Computed values

perovskite SrTiO3:La,Al (1 La_Sr + 1 Al_Ti per 4 f.u.), lowest arrangement found, (001) film at +3% biaxial strain, space group P1, pseudocubic axes a ≤ b, single domain at 0 K and fixed strain by r²SCAN+rVV10 with PBEsol's Born charges and ε∞ (remark: this method missed its lab check; for one orientation of the dopants; the cell is polar, so this may be a frozen ferroelectric's response; r2SCAN+rVV10 missed a lab check of how strain shifts anatase's soft mode; omits the quantum motion that keeps real SrTiO3 non-polar) → out-of-plane induced polarization at 1 MV/cm (softer sense) 3.85 μC/cm², ESD (1 MV/cm, field normal to film, softer sense) 1.92 J/cm³